Task: estimate the HSE06@PBE result for a 2D slab of GeBi2Te4 (parallel-stacked bilayer, Te on top of Te).
Answer: theoretical Eg (direct) 1.356 eV

Q: What does PBE+D3(BJ) give for a 2D slab of PtSe2 (two monolayers stacked with a 180° twist, selenium above deeper-lying selenium)?
A: The adhesion energy between the two layers is 0.521 J/m².

Q: What does r2SCAN give for a 2D slab of InSbSe2Te (parallel-stacked bilayer, Te on top of Se) (remark: doubtful)?
A: The VBM depth below vacuum is 5.88 eV.

Q: What does PET-MAD-S 1.6+D3(BJ) (machine-learned potential) give for a sheet of InGaSSe?
A: The enthalpy of formation is -0.66 eV atom⁻¹.

Q: What does LDA give for TaNbN2 in P-6m2?
A: The volume per atom is 10.5 Å^3/atom.

Q: What does LDA give for CuTaO3 in No. 167?
A: The theoretical density is 9.068 g/cc, the mean NN distance is 1.951 Å, the cell parameter a is 5.124 Å, the unit cell dimension c is 14.13 Å and the average bond length from Ta to its 6 closest atoms is 1.990 Å.

Q: What does RPBE give for Ge2SnSiO8 in No. 1 (SL with (m, n) = (1, 1))?
A: The orientationally averaged effective hole mass (harmonic average) is 3.734 m0.

Q: What does HSE06 give for a 2D slab of In2TeSe (remark: doubtful)?
A: The VBM depth below vacuum is 5.74 eV.

Q: What does PBE give for a 2D slab of MoTe2?
A: The theoretical Eg (direct) is 1.114 eV.

Task: estimate the PBE result for zinc-blende AlAs.
Answer: G_Hill 39.80 GPa, Hill Young's modulus EH 99.74 GPa, stiffness matrix element C11 103.8 GPa, stiffness matrix element C12 49.08 GPa, stiffness matrix element C44 51.13 GPa and polycrystalline Poisson's ratio ν (Hill average) 0.253
When it is measured, the shear modulus is 44 GPa, the Young's modulus is 116 GPa, the C11 is 119.9 GPa (zincblende), the C12 is 57.5 GPa (zincblende), the C44 is 59.9 GPa (zinc blende, 77 K) and the Poisson's ratio is 0.3 (zincblende).

Q: What does GFN1-xTB (tight binding) give for W4S4Se3Te in No. 6 (remark: doubtful: it relaxed to a cell whose proportions differ from the given one's by over 8%)?
A: The orientationally averaged effective hole mass (harmonic average) is 1.487 m0, the G_Hill is 47.25 GPa, the Hill Young's modulus EH is 114.8 GPa, the largest normal-mode wavenumber at the simulation cell's Brillouin-zone center is 425.3 cm-1 and the polycrystalline Poisson's ratio ν (Hill average) is 0.215.

Task: estimate the WC result for a 2D slab of PtTe.
Answer: vacuum work function 4.68 eV

Q: What does PET-OMat-S+D3(BJ) (machine-learned potential) give for Al2B2N2AsP in No. 187 (SL with (m, n) = (1, 1))?
A: The bulk modulus B0 is 87 GPa.

Task: estimate the r2SCAN result for LiAg3 in No. 139.
Answer: theoretical band gap 0.00 eV

Task: estimate the PET-OMAD-S (machine-learned potential) result for a 2D slab of HgGeSe2 (remark: doubtful: it includes the strain energy of another functional's geometry).
Answer: enthalpy of formation -0.01 eV atom⁻¹

Q: What does r2SCAN+D3(BJ) give for RbCl in No. 221?
A: The vL (polycrystal) is 3.467 km/s, the vt (polycrystal) is 2.019 km/s and the θD^el is 215.6 K.
Experimentally, RbCl (Fm-3m) has a longitudinal speed of sound of 3.08 km/s (298 K). Experimentally, RbCl (NaCl type, Fm-3m) has a Debye temperature of 157 K (298 K, diffraction, X-ray Debye-Waller factors). Experimentally, RbCl (rock salt, Fm-3m) has a transverse speed of sound of 1.65 km/s (300 K, Hill average of single-crystal elastic constants, resonance).

Task: estimate the PET-OMAD-S (machine-learned potential) result for CsCuS2 in No. 63.
Answer: volume per atom 33.7 Å^3/atom

Task: estimate the PET-MAD-S 1.6 (machine-learned potential) result for HfMgZn4 in No. 216 (SL with (m, n) = (1, 1)).
Answer: volume per atom 16.1 Å^3/atom

Q: What does PBEsol give for MoWSi4 in No. 59 (SL with (m, n) = (2, 2))?
A: The average bond length from W to its 10 closest atoms is 2.611 Å.

Q: What does PBE give for Co2NiPtSi4 in No. 25 (SL with (m, n) = (1, 1))?
A: The theoretical band gap is 0.00 eV.

Task: estimate the MACE-MPA-0+D3(BJ) (machine-learned potential) result for In3GaTe2Se2 in No. 156.
Answer: volume per atom 31.2 Å^3/atom

Q: What does PBEsol give for CoPt2Cu3 in No. 156?
A: The theoretical band gap is 0.00 eV.

Task: estimate the SevenNet-l3i5 (machine-learned potential) result for NaLiAl2S4 in P3m1 (1 + 1 superlattice).
Answer: volume per atom 22.3 Å^3/atom

Q: What does PET-OMat-S (machine-learned potential) give for Co2PdPtNi2 in No. 156 (SL with (m, n) = (1, 1))?
A: The stiffness matrix element C44 is 73.90 GPa.